Simulation summary

crystal  symmetry  functional  remark  SnGeTe₂–SnGeSe₂ mixing energy (Cm endmembers as reference) [meV atom⁻¹]
monoclinic Sn₂Ge₂Te₃Se  Cm, No. 8  DFT-PBEsol  doubtful: the cell and its end members may not have kept one structure  5.536